compound & symmetry & method & formation energy [eV per atom] \\
\hline
CsYMgTeSe2 & Cmcm & r2SCAN+rVV10 & -1.7 \\